Computed values

hexagonal Co (P63/mmc), F–vacancy complex, ferromagnetic state / r2SCAN on rescaled RPBE geometries (remark: not checked against measurements; this functional tends to overestimate metals' moments) / log10 of the vacancy-to-host-atom ratio at which half of the fluorine is trapped at 100 °C -38.1 / log10 of the vacancy-to-host-atom ratio at which half of the fluorine is trapped at 400 °C -21.6 / log10 of the vacancy-to-host-atom ratio at which half of the fluorine is trapped at 800 °C -13.9
MoC (P-6m2), F trapped at a vacancy of Mo / DFT-r2SCAN (remark: not checked against measurements) / log10 of the vacancy-to-host-atom ratio at which half of the fluorine is trapped at 100 °C -54.6 / log10 of the vacancy-to-host-atom ratio at which half of the fluorine is trapped at 400 °C -30.6 / log10 of the vacancy-to-host-atom ratio at which half of the fluorine is trapped at 800 °C -19.5
cubic V (Im-3m), F–vacancy complex / PBEsol on rescaled r2SCAN geometries (remark: not checked against measurements; run without spin, though r2SCAN would give the crystal moments) / log10 of the vacancy-to-host-atom ratio at which half of the fluorine is trapped at 100 °C -20.0 / log10 of the vacancy-to-host-atom ratio at which half of the fluorine is trapped at 400 °C -11.3 / log10 of the vacancy-to-host-atom ratio at which half of the fluorine is trapped at 800 °C -7.2